Calculated properties

gas-phase dissociative ionization e⁻ + TeH(OtBu) → TeH + OtBu⁺ (rearranged) + 2 e⁻ by ωB97M-V//ωB97X-D3(BJ) (remark: not checked against measurements) => Eth (thermochemical, 0 K) 7.86 eV
an extra In atom in amorphous Ta36Si14N50, relaxed from the largest voids, mean over sites by RPBE on r²SCAN geometries (remark: the same calculation in r2SCAN missed its lab check; a learned potential made the glass; other atoms move most in some hops; the glass settled further at some sites; an estimate, as the glass settled further at some sites; single hops understate the barrier to diffusion) => saddle-point energy of the lowest-barrier hop relative to bulk In 3.55 eV
an O vacancy near the interface of amorphous SiO2 on β-Ga2O3(-201), 3.7 Å into the β-Ga2O3 from interface 1, at a site bonded to 3 Ga, Fermi level at the VBM of β-Ga2O3, against O2 molecules by r2SCAN meta-GGA (remark: one site in one model; not converged with the cell's size; not checked against measurements) => formation energy of the defect with charge q = +1 2.95 eV
AlTi (space group P4/mmm), L1_0 structure, (110) plane stretched equally in both in-plane directions, free to relax along its normal by r2SCAN meta-GGA (remark: past the first instability in r2SCAN) => average biaxial true stress at 6% equibiaxial strain 11.9 GPa, average biaxial true stress at 8% equibiaxial strain 14.9 GPa, average biaxial true stress at 10% equibiaxial strain 17.3 GPa, average biaxial true stress at 12% equibiaxial strain 19.2 GPa, average biaxial true stress at 14% equibiaxial strain 20.7 GPa, average biaxial true stress at 16% equibiaxial strain 21.7 GPa
the reaction RhCl(PF3)2* + B* → Rh(PF3)2* + BCl* on Rh(111) precovered with 23.5 B per nm², 1.57 nm² cell by harmonic transition-state theory on optB88-vdW//rev-vdW-DF2 (remark: the same calculation in rev-vdW-DF2 missed its lab check on clean surfaces' barriers; the surface itself rearranges; a bond is so stretched that an adsorbate may be little more than its pieces; the layer rearranges into a higher form than its reference, and a lower one may exist; it may split as it lands; the layer has a lower arrangement that the search missed; the barrier may be far too high, as the path may not begin at the reactant's lowest pose; the search may have missed a lower arrangement of the layer; may be too fast, as any rise to the separated fragments isn't counted) => log₁₀(k1/s⁻¹), forward step, per site with θ = 1 for each adsorbed reactant, T = 200 °C -2.6, log₁₀(k1/s⁻¹), forward step, per site with θ = 1 for each adsorbed reactant, T = 300 °C 0.1, log₁₀(k1/s⁻¹), forward step, per site with θ = 1 for each adsorbed reactant, T = 400 °C 1.9
Ti2CN (space group I41/amd), Au migration by the vacancy mechanism, an ordered alloy, on Ti's site, paired with a vacancy of Ti by RPBE on r²SCAN geometries (remark: not checked against measurements; the host rearranges differently round the pair and the lone vacancy) => solute–vacancy binding energy (positive = attractive) 0.79 eV
4H-SiC, complex formed by Si-site Ga and C-site O, charge-state-specific ground-state geometry by r2SCAN meta-GGA (remark: not checked against measurements) => lowest eigenvalue of the elastic dipole tensor in charge state 0 (positive for lattice expansion) 3.2 eV, intermediate eigenvalue of the elastic dipole tensor in charge state 0 (positive for lattice expansion) 4.1 eV, largest principal value of the elastic dipole tensor in charge state 0 (positive for lattice expansion) 14.2 eV
OH-terminated a-Al2O3, reconstructed, then dosed with HF at 5.4 nm⁻², recoil ejection of AlF2 from the surface, outward-normal kick to the whole AlF2 group, 2 Al-O and 1 Al-F bonds to the surface, Al 1.29 Å below the highest atom, 1.11 nm² cell, 0 K by RPBE on r²SCAN geometries (remark: not checked against measurements; a learned potential made the glass) => energy cost of removing a neutral AlF2 group with both fragment and surface held rigid 7.87 eV